Simulation summary

PBEsol (partly with r²SCAN force constants) + T-matrix and Boltzmann transport run on GaAs, niobium substitutional on gallium (NbGa), neutral defect with 2 unpaired electrons (remark: the same calculation in r2SCAN missed its lab check; leaves out scattering by the defect's spin or reorientation; from a small supercell, whose images affect the defect strongly) finished: defect density threshold for 10% suppression of κ_ph at T = 300 K = 1.8e+19 per cm³, defect density threshold for 50% suppression of κ_ph at T = 300 K = 3.6e+20 per cm³
HSE06 hybrid DFT run on anatase TiO2 (I41/amd), Y on Ti's site, in its lowest form at each charge (remark: an unsure charge correction; not checked against measurements) finished: formation energy change ΔE_form at the VBM for defect charge -1 and a +1.5% hydrostatic change in cell volume = -291 meV, E_form(ε_biax = +2%) − E_form(ε_biax = 0), (001) plane, q = -1, E_F = E_V = -329 meV, change in defect formation energy at +1% strain under uniaxial stress along [100], charge state -1, Fermi level at the VBM = -63 meV
HSE06 hybrid DFT run on 4H-SiC (P6₃mc), interstitial oxygen atom paired with an interstitial oxygen atom (Oᵢ–Oᵢ), 4H polytype, charge +1, spin 1/2, about Cs symmetry, nucleus: C with 4 Si at 1.87 to 1.90 Å, 2.93 Å from the atom with the most spin, mean of 2 alike (remark: this charge is never the stable one) finished: isotropic HFCC for ¹³C = 13.4 MHz, dipolar part of the ¹³C hyperfine interaction, (A∥ − A_iso)/2 = 2.66 MHz, ∫(ρ↑ − ρ↓) dV over the atom's Voronoi cell = 0.022 electrons, net s-electron spin within the atom's projector augmented-wave sphere = 0.002 electrons, atomic p spin population ρ_p (PAW sphere) = 0.013 electrons
HSE06 hybrid DFT run on LiNbO3-type LiTaO₃, indium substitutional on tantalum (InTa) finished: nearest-neighbor In-O distance (charge state -2) = 2.08 angstrom, indium displacement from the lattice site in the -2 charge state = 0.01 angstrom
optB88-vdW//r²SCAN+rVV10 run on pristine (100) surface of TiN, reaction [C4H9S]* + WCl5 → Cl* + [C4H9S]WCl4 at a full inhibitor layer of butanethiol (bound by BuSH → C4H9S* + ½ H2; 5.6 per nm²), less one molecule per cell,, 1.78 nm² supercell (remark: not checked against measurements; in the adsorbed product the ligand only bridges to the surface; other bonds change too; the reference layer relaxed to a lower form) finished: reaction energy with the products still adsorbed, referenced to the separated reactants = -0.95 eV
scalar-relativistic MP2 run on isolated neutral Na–Rb diatomic system, different orbitals for different spins, lowest state found (remark: unlike r2SCAN's) finished: net number of unpaired spins at a separation of 0.8 Å = 0.00
transition-state theory on r²SCAN+rVV10 (no better than guessing on published processes) run on bare TiN(100) surface relative to an amorphous Si₃N₄ surface with NH₂ and NH densities of 4.3 and 4.3 nm⁻², initial uptake of (1-ethyl-1,4-cyclohexadiene)(ethylbenzene)ruthenium after the inhibitor aniline (100 Pa; a layer with a one-molecule gap in each cell wherever it stays), P_prec = 10 Pa (remark: this method missed its lab check on sticking probabilities; first steps on ideal surfaces, not a film's selectivity; one patch of a glass that a learned potential made; the slab has a lower form; this approach missed its lab check on selectivity; uptake on Si3N4 is rough; uptake on TiN(100) is rough) finished: lg of the uptake rate on TiN(100) relative to that on Si₃N₄, at 250 °C = -5.4, lg of the uptake rate on TiN(100) relative to that on Si₃N₄, at 350 °C = -5.0
r²SCAN+rVV10 run on β-Si₃N₄(0001) surface with 6.0 NH₂/nm² and 6.0 NH/nm², reaction N-SiH3* + NH2 → N-SiH2* + NH3 (hydrogen abstraction by a radical; following N-H* + SiH3(NiPr2) → N-SiH3* + HNiPr2; the grafted Si is bonded to one NH of the surface), 1.50 nm² supercell (remark: no other adsorption site was searched) finished: ΔE_ZPE for reactant adsorption before reaction = 0.05 eV
r2SCAN meta-GGA run on amorphous phase of In-Ga-Zn-O with 4:2:3 cation stoichiometry, In atom (with a share of the trapped electrons; neighbours O at 2.12, 2.24, 2.30, 2.47 and 2.52 Å; nearest metal In at 3.07 Å; 2.64 Å from the defect) at interstitial H (charge -1; as a hydroxyl; nearest metals In at 2.3 Å, Zn at 2.5 Å, In at 2.6 Å, Zn at 2.8 Å and In at 2.9 Å) (remark: such values missed their lab check, which had only other elements; a learned potential made the glass; metals trap two of the electrons, and in HSE06 such forms are almost never as stable as charge +1; includes a lasting rearrangement of the glass) finished: ¹¹⁵In NQCC (C_Q) = -253 MHz, quadrupolar asymmetry parameter η_Q = 0.22
ωB97M-V//PBE0-D3(BJ) run on gas-phase reaction Zr(NEtMe)4 + HF → ZrF(NEtMe)3 + HNEtMe (remark: not checked against measurements) finished: ΔH(298 K) of reaction = -130.1 kJ/mol, Gibbs free energy of reaction at 298 K and 1 bar = -142 kJ/mol, Gibbs free energy of reaction at 500 K and 1 bar = -152 kJ/mol, Gibbs free energy of reaction at 700 K and 1 bar = -161 kJ/mol
ωB97M-V//ωB97X-D3(BJ) run on gaseous InMe2(OPh), name: dimethyl(phenoxo)indium (remark: not checked against measurements) finished: vertical ionization energy = 7.65 eV, adiabatic ionization energy = 7.12 eV, adiabatic electron affinity EA_ad = 0.91 eV, first VDE of the corresponding monoanion = 1.89 eV
LC-ωPBE-D3(BJ)/SMD//B3LYP-D4 with no outer waters run on stepwise complex formation reaction [BiCl(H₂O)₇]²⁺ + Cl⁻ ⇌ [BiCl₂(H₂O)₆]⁺ + H₂O in aqueous medium (remark: the same calculation in ωB97M-V/SMD missed its lab check; the method's mean absolute error on like measurements is 8.8 log units) finished: common logarithm of the equilibrium binding constant at 25 °C = 9.1